| Formula | Space group | Functional | Shear elastic modulus [GPa] | Elastic modulus (E) [GPa] | Poisson's ratio (μ) | Density [g cm⁻³] | Bulk modulus [GPa] | Universal elastic anisotropy index |
|---|---|---|---|---|---|---|---|---|
| Ti2NbV2B6 | Cmmm, no. 65 | r2SCAN | 228 | 530 | 0.16 | 5.60 | 261 | 0.12 |